Calculated properties

* TiWO₄ (Cmmm), (010) surface plane, 13.7 Å film: PBEsol workfunction 4.77 eV
* D022 titanium trialuminide (I4/mmm), (100) surface plane, 3.8 Å film: LDA workfunction 4.03 eV
* IrWO₄ (P2₁/c), (001) surface plane, 10.4 Å film: PBE workfunction 5.12 eV
* Al₂Cu₃ (C2/m), (001) surface plane, 8.5 Å film: PBE+D3(BJ) workfunction 4.33 eV
* NiRuMo (C2/m), (001) surface plane, 12.0 Å film: PBEsol workfunction 4.90 eV
* HfSTe (P3m1), sheet, 3 layers: PBE+D3(BJ) (remark: doubtful) workfunction 4.80 eV
* Ru2Rh (C2/c), (001) surface, 6.4 Å film: PBE workfunction 5.20 eV
* alpha-diniobium carbide (Pnma), (100) surface plane, 10.9 Å film: optB88-vdW workfunction 3.49 eV